Computed values

With hybrid DFT (HSE06), we obtain for a neutral missing gallium atom (11-fold site) in Ga5YZn in P4/mmm (28-atom cell) a DOS near EF (about ±0.4 eV) of 0.304 states/eV per atom.
Calculations on a neutral Pd-on-Bi antisite (11-fold site) in Pd5Bi2 in P-1 (28-atom cell) with DFT (r2SCAN) yield a DOS near EF (about ±0.4 eV) of 0.523 states/eV per atom.
Calculations on Ga4RhRu2Sc in R-3m with r2SCAN+D3(BJ)-ATM yield a DOS near EF (about ±0.4 eV) of 0.310 states/eV per atom.
Calculations on rhenium replacing tin in Cu3Au-type Ni3Sn (1 in 8) with r2SCAN+SOC yield a DOS near EF (about ±0.4 eV) of 0.661 states/eV per atom.
With DFT (PBEsol), we obtain for antimony replacing selenium (site 4 of 6) in a sheet of PdSe6WZr (1 in 18) a DOS near EF (about ±0.4 eV) of 0.294 states/eV per atom.
With r2SCAN+rVV10, we obtain for germanium replacing indium (next to 1 N) in AlAs2In3N2 in Cm (1 in 12) a DOS near EF (about ±0.4 eV) of 0.103 states/eV per atom.
Calculations on gold replacing iridium (14-fold site) in Ir4Zr3 in R-3 (1 in 16) with hybrid DFT (HSE06) yield a DOS near EF (about ±0.4 eV) of 0.407 states/eV per atom.
Calculations on CGaTa2 in R3m with hybrid DFT (HSE06) yield a DOS near EF (about ±0.4 eV) of 0.254 states/eV per atom.
Calculations on lutetium replacing yttrium (11-fold site) in Bi2GaY6 in P31m (1 in 18) with TM yield a DOS near EF (about ±0.4 eV) of 1.333 states/eV per atom.
With BEEF-vdW, we obtain for V4C2PS in P-6m2 a DOS near EF (about ±0.4 eV) of 0.644 states/eV per atom.
Calculations on silicon replacing palladium (site 1 of 2) in α-NbPd3 (16.7% Si) with SCAN yield a DOS near EF (about ±0.4 eV) of 0.598 states/eV per atom.
With DFT (PBEsol), we obtain for Re substituting for Mo in Nb7Mo in I4/mmm (1 in 4) a DOS near EF (about ±0.4 eV) of 1.194 states/eV per atom.